1. C-site vacancy in the interface region of SiO2 on a 4H-SiC(1-100) substrate, distance to interface 2: 5.6 Å, within 4H-SiC, site coordination: 4 Si: HISS (remark: one site in one model; the same calculation in HSE06 missed its lab check) E(+2/+1) − EV in terms of the 4H-SiC valence band edge 1.90 eV, E(+1/0) − EV in terms of the 4H-SiC valence band edge 2.07 eV, E(0/-1) − EV in terms of the 4H-SiC valence band edge 3.01 eV, E(-1/-2) − EV in terms of the 4H-SiC valence band edge 3.21 eV